[r2SCAN on HSE06 geometries] alpha-quartz silicon dioxide, substitutional Nb on the Si site, charge 0, spin 1/2, about C2 symmetry, nucleus: Si with 4 O at 1.61 Å, 3.22 Å from the atom with the most spin, mean of 2 alike: net spin on the atom (in its Voronoi cell) = 0.002 electrons
[DD-PBE0 on HSE06 geometries] Si2N2O (Cmc21), interstitial H next to interstitial H, charge +1, spin 1/2, about C1 symmetry, nucleus: Si with 1 O at 1.62 Å and 3 N at 1.72 to 1.73 Å, 2.72 Å from the atom with the most spin (remark: this charge is never the stable one): net spin on the atom (in its Voronoi cell) = -0.002 electrons